Computed values

crystal & symmetry & method & result \\
\hline
Ca2ZnBi2 & Ibam & PET-OMat-S (machine-learned potential) & modulus of rigidity (Hill average) 14.02 GPa; VRH-averaged elastic modulus E 37.00 GPa \\
cubic LaYAl₂O₆ & #225 & SevenNet-l3i5 (machine-learned potential) & modulus of rigidity (Hill average) 119.6 GPa; VRH-averaged elastic modulus E 299.0 GPa; C11 323.7 GPa; C12 137.3 GPa; C44 141.3 GPa; Poisson's ratio (Voigt–Reuss–Hill average) 0.250 \\